Task: estimate the DFT-HSE06 result for a defect pair of a vacant Ga site and a Sc-on-Ga substitution in wurtzite GaN (P63mc, No. 186) (charge -2, spin 1/2, about C1 symmetry, nucleus: Ga with 4 N at 1.92 to 1.96 Å, 1.92 Å from the atom with the most spin, the higher in isotropic coupling's size of 2 such) (remark: the isotropic part lacks core polarization).
Answer: ⁶⁹Ga principal hyperfine coupling constant (smallest in magnitude) -101 MHz, middle principal value of A(⁶⁹Ga) by magnitude -104 MHz and ⁶⁹Ga principal hyperfine coupling constant (largest in magnitude) -105 MHz

Q: What does DFT-HSE06 give for Cu on Ga's site in zinc-blende GaP (F-43m) (charge 0, spin 1, about C3v symmetry, nucleus: Ga with 4 P at 2.36 to 2.38 Å, 3.81 Å from the atom with the most spin, mean of 6 alike) (remark: sensitive to the k-mesh; the isotropic part lacks core polarization)?
A: The ⁶⁹Ga principal hyperfine coupling constant (smallest in magnitude) is -6.89 MHz, the middle principal value of A(⁶⁹Ga) by magnitude is -15.9 MHz and the ⁶⁹Ga principal hyperfine coupling constant (largest in magnitude) is -16.6 MHz.

Task: estimate the DFT-HSE06 result for a defect pair of a vacant As site and a Si-on-As substitution in cubic GaAs (charge -1, spin 1/2, about C1 symmetry, nucleus: Ga with 3 As at 2.48 to 2.49 Å, with the most spin) (remark: this charge is never the stable one; the isotropic part lacks core polarization).
Answer: ⁶⁹Ga principal hyperfine coupling constant (smallest in magnitude) 2062 MHz, middle principal value of A(⁶⁹Ga) by magnitude 2063 MHz and ⁶⁹Ga principal hyperfine coupling constant (largest in magnitude) 2272 MHz

Q: What does DFT-HSE06 give for a defect pair of a Ti-on-Ga substitution and a Li-on-Ga substitution in monoclinic Ga2O3 (charge +2, spin 3/2, on the Ga site with 4 O at a mean 1.84 Å and the Ga site with 6 O at a mean 2.00 Å, about Cs symmetry, nucleus: Ga with 6 O at 1.93 to 2.06 Å, 4.4 Å from the atom with the most spin, mean of 2 alike) (remark: the ground state is unsure; the isotropic part lacks core polarization)?
A: The ⁶⁹Ga principal hyperfine coupling constant (smallest in magnitude) is -18.4 MHz, the middle principal value of A(⁶⁹Ga) by magnitude is -18.8 MHz and the ⁶⁹Ga principal hyperfine coupling constant (largest in magnitude) is -19.2 MHz.